DFT results

[r2SCAN] Pd₃Al (Pm3̄m): density of electronic states g(E) within roughly 0.4 eV on either side of the Fermi level = 0.682 states/eV per atom